{"compound": "initially bare Si(100), with buckled dimers (p(2×2)), after adsorbing 13.5 N per nm²", "system": "1.18 nm² cell", "method": "r²SCAN+rVV10", "remark": "a rebuilt layer, which a real surface needn't reach; from a provisional projection", "mean N-Si ICOHP (added N bonded to 3 Si, with at least one of those over 0.6 Å above it) [eV]": -7.51, "mean N-Si bond order ICOBI (added N bonded to 3 Si, with at least one of those over 0.6 Å above it)": 0.80}
{"compound": "OZn", "system": "Mg at an interstitial site, N_defect = 1e20 cm^-3, charge state +2, free-carrier scattering omitted", "method": "HSE06 (partly with r²SCAN force constants) + T-matrix and Boltzmann transport", "remark": "the same calculation in r2SCAN missed its lab check on dopants that give free carriers; the defect's scattering is probably a little low; the longest shear waves are probably too slow; rough, as an atom is too loosely held to be harmonic", "mean phonon-defect scattering rate from the force-constant change alone (0.5 THz) [ns⁻¹]": 27, "mean phonon-defect scattering rate from the force-constant change alone (1 THz) [ns⁻¹]": 7.4}
{"compound": "gas-phase TS for protolytic formation of Hf(NH2)4 from Hf(CH3O)(NH2)3 and NH3 with release of CH3OH", "system": "along the singlet reaction coordinate", "method": "ωB97X-D3(BJ)", "magnitude of the imaginary frequency [cm-1]": 726, "total Hirshfeld charge on the first reactant's atoms [e]": 0.00}
{"compound": "reactant complex of the gas-phase reaction Hf(CH3O)(MeCp)2(CH3) + Si(O)(OSiH3)2 → Hf(OSi(OSiH3)2(cyclo[C(CH3)CHCHCHCH]))(CH3O)(MeCp)(CH3)", "system": "singlet; second reactant: a molecular model of a silanone, which is an Si=O; surface modeled: silica", "method": "PW6B95-D3(BJ)//ωB97X-D3(BJ)", "remark": "not checked against measurements", "enthalpy at 298 K relative to the separated reactants [kJ/mol]": -38.4}
{"compound": "clean GaAs(001)-c(4×4)α surface", "system": "reaction AsH2C(CH3)3(g) → AsHC(CH3)3* + H* (dissociative adsorption; AsHC(CH3)3 goes to the Ga atom and H to the As atom) at the two atoms of one dimer (bare Ga and bare As), dimer at the centre of its block, simulation cell of 1.28 nm²", "method": "rev-vdW-DF2//r²SCAN+rVV10", "remark": "not checked against measurements", "adsorption energy before reaction (negative if bound) [eV]": -0.91, "reaction energy (from the separated reactants to the product) [eV]": -0.69}
{"compound": "AlRh", "space_group": "Pm-3m, no. 221", "system": "vacancy-assisted vanadium migration, substitutional on the Rh site, paired with a Rh vacancy, chemical potentials limited by the elemental phases or spontaneous vacancy formation, competing compounds neglected", "method": "PBEsol on r²SCAN geometries", "remark": "the same calculation in r2SCAN missed its lab check; an upper bound; diffusion in real samples may be far faster", "activation energy of diffusion with equilibrium vacancies (Rh-rich) [eV]": 5.43, "activation energy of diffusion with equilibrium vacancies (Al-rich) [eV]": 3.49}
{"compound": "gas-phase formation of Hf(NH2)4 and HCl from Hf(NH2)3Cl and NH3 by protonolysis", "method": "ωB97X-D3(BJ)", "Hf-Cl distance (reacting bond in the first reactant) [Å]": 2.38, "Hf-Cl Mayer bond order (reacting bond in the first reactant)": 1.02, "Hirshfeld charge on the Hf in the first reactant [e]": 0.75, "H-N distance (reacting bond in the second reactant) [Å]": 1.01, "H-N Mayer bond order (reacting bond in the second reactant)": 1.00}
{"compound": "the second transition state in the aqueous oxidation of the Ge-Ge bond of GeH(OH)2-GeH3 (a cluster model of germanium) by H2O2 with HCl", "system": "3 further explicit waters, etchant at 1 mol/L, its parts already together, multistep oxidation; at this point: Ge-O forms, Ge-Ge breaks, O-O breaks and H transfer", "method": "ωB97M-V/SMD//B3LYP-D4", "remark": "probably too high, as this functional overestimates saddles with a long O-O bond", "Ge-Ge Wiberg bond order (bond to the leaving group)": 0.60, "intrinsic atomic orbital charge on the central Ge [e]": 1.19, "intrinsic atomic orbital charge on the leaving Ge [e]": 0.31}